cubic ruthenium monosilicide (RuSi) (space group Pm3̄m), Co impurity, rich limits set by the pure elements or spontaneous vacancies, ignoring other compounds
functional: PBEsol on r2SCAN geometries
remark: the same calculation in r2SCAN missed its lab check; a structure wasn't relaxed in its final electronic state; this route is in doubt
equilibrium activation energy Q for diffusion via Ru vacancies in the Ru-rich limit, measured from its lowest-energy site: 5.11 eV
Si-rich equilibrium activation enthalpy of diffusion via V_Ru, with its most stable site as the zero of energy: 4.19 eV

reaction of aqueous Au(C₂H₃O₂)(H₂O) with C₂H₃O₂⁻ to form Au(C₂H₃O₂)₂⁻ and H₂O, ligand, in any protonation state: acetate
functional: ωB97M-V/SMD//B3LYP-D4 with 12 explicit outer waters plus a DLPNO-CCSD(T) correction found without them
remark: the same calculation in ωB97M-V/SMD missed its lab check; the method's mean absolute error on like measurements is 2.3 log units
log10 of the association constant at 25 °C: 2.4

Si dangling bond (backed by three C) with B in place of the Si near the interface of SiO2 on the polar faces of 4H-SiC (model 3), 0.7 Å into the 4H-SiC from interface 1, the Si face, (0001), of 4H-SiC against SiO2
functional: TASK
remark: one site in one model; the same calculation in HSE06 missed its lab check
0/-1 CTL referenced to the 4H-SiC VBM: 2.93 eV

ion-pair production in the gas phase (e + Sn(GeH₃)Cl₃ → Sn(GeH₃)Cl₂⁺ + Cl⁻ + e)
functional: CCSD(T)//ωB97X-D3(BJ)
remark: not checked against measurements
thermodynamic energy threshold E_thr at 0 K: 7.71 eV

reaction Hf(NH3)CpCl2* → HfCpCl2* + NH3* on Hf/N-terminated HfN(100)
functional: harmonic transition-state theory on rev-vdW-DF2
remark: this method missed its lab check on barriers
base-10 logarithm of the forward reaction rate constant in s⁻¹ at 200 °C: 11.9
base-10 logarithm of the forward reaction rate constant in s⁻¹ at 300 °C: 12.2
base-10 logarithm of the forward reaction rate constant in s⁻¹ at 400 °C: 12.4
log10 of the reverse rate constant in s⁻¹ at 300 °C, per site at unit coverages: 4.7

gas-phase dissociation Hf(vinyl)(NMe2)3⁺ → Hf(vinyl)(NMe2)2 + NMe2⁺ (rearranged)
functional: ωB97M-V//ωB97X-D3(BJ)
remark: not checked against measurements
E_diss at 0 K: 2.80 eV

reaction SiN(CH3)2* → N(CH3)2* + Si* on Ni/Si-terminated NiSi(010) (axes b < a < c)
functional: RPBE//rev-vdW-DF2
reaction barrier measured from the adsorbed reactant: 0.14 eV

gas-phase dissociative ionization e⁻ + Se(NH2)(OtBu) → Se(OtBu)⁺ + NH2 + 2 e⁻
functional: CCSD(T)//ωB97X-D3(BJ)
remark: not checked against measurements
thermodynamic energy threshold E_thr at 0 K: 10.81 eV

amorphous carbon-doped silicon oxide (SiCOH) with a methyl/Si molar ratio of unity (represented by Si₂₂C₂₂O₃₃H₆₆), reaction Si-O + H2S → Si-SH + H-O of one molecule with one Si-O bond, at one 1.64 Å bond picked for a low transition state, with the attacked Si bonded to 3 O and 1 C, and the leaving O to 2 Si at an angle of 127° to the bond, at the transition state
functional: r2SCAN+rVV10
remark: the glass is a bond-switching model
net Bader charge of the silicon atom under attack: 2.99 e
Bader charge on the leaving O atom: -1.51 e
Bader charge on the S atom of the molecule: -0.60 e
q_Bader(transferred H): 0.64 e

amorphous Ga-Zn oxide (Ga:Zn = 2:1), Ga atom (bonded to 4 O; 3.67 Å from the defect) at an O vacancy holding two H (charge +2; as one H on metal and a hydroxyl; the missing O was bonded to 2 Ga and 1 Zn; nearest metals Zn at 1.7 Å, Ga at 1.8 Å, Ga at 3.1 Å, Ga at 3.3 Å and Ga at 3.3 Å)
functional: HSE06 on r2SCAN geometries
remark: such values missed their lab check; a learned potential made the glass; includes a lasting rearrangement of the glass
gallium-71 quadrupolar coupling C_Q: -16.2 MHz

a-In-Ga-O (cation ratio In:Ga = 1:1), O atom (bonded to 1 In and 2 Ga; 3.11 Å from the defect) at two interstitial H from a split H2 (charge 0; as one H on metal and a hydroxyl; the metals nearest to either H are In at 1.8 Å, Ga at 2.3 Å, In at 2.7 Å, In at 2.7 Å and In at 2.8 Å)
functional: HSE06 on r2SCAN geometries
remark: such values missed their lab check; a learned potential made the glass
¹⁷O quadrupolar coupling constant C_Q: 5.55 MHz

gaseous BCl3(NMe3), name: trichloro(trimethylamine)boron
functional: binary-encounter-Bethe (BEB) theory on Hartree-Fock orbitals with an ωB97M-V threshold
remark: this method missed its lab check
total electron ionization (EI) cross-section maximum: 20.9 Å²